Simulation summary

a-HfO$_{2}$ functionalized with OH at 6.7 groups/nm², C atom (in C5HF6O2; bonded to 3 F and C; one of 2 alike) of reacted hexafluoroacetylacetone (enol) (split into C5HF6O2 (on Hf) and H (on O)), adsorbed at a surface density of 0.84 × 10¹⁴ per cm² | PBEsol ΔSCF on r²SCAN+rVV10 geometries (remark: not checked against measurements; one small patch, and a learned potential made the glass; other products may be lower) | core-level C 1s binding-energy shift (relative to C bonded to 3 F and C in gaseous Hhfac, a mean over 2 such atoms): -2.09 eV
dried a-SiO$_{2}$ with strained, exposed Si atoms and 1.4 free OH groups per nm², C atom (bonded to H and 2 C, and to Si of the surface) of intact adsorbed MgCp2, adsorbed at a surface density of 0.69 × 10¹⁴ per cm² | HSE06 ΔSCF on r²SCAN+rVV10 geometries (remark: not checked against measurements; one small patch, and a learned potential made the glass; the surface is metastable, as it has a lower form; partly dissociated, with a bond stretched by over 18%; at best metastable, as a reacted form is lower) | core-level C 1s binding-energy shift (relative to C bonded to H, 2 C and Mg in gaseous MgCp2): 0.78 eV